First-principles data

According to DFT (r2SCAN), the (100) Y$_{3}$Au$_{2}$In surface (P4/mmm) (terminated by 3 Y, with Au$_{2}$In beneath) has a work function of 3.3 eV. According to DFT (r2SCAN), the (100) surface of A15 V3As (Pm-3n) (ending in V2As over V) has a work function of 4.0 eV. At the r2SCAN+rVV10 level, the (001) SrSbAs surface (P2$_{1}$/m) (terminated by a half layer of Sr, with Sb beneath) shows a work function of 2.0 eV. At the DFT (r2SCAN) level, the (10$\bar{1}$1) MnCo$_{3}$Al$_{2}$ surface (P$\bar{3}$m1) (terminated by a half layer of Mn$_{2}$Al, with 3 Co beneath) shows a work function of 4.1 eV.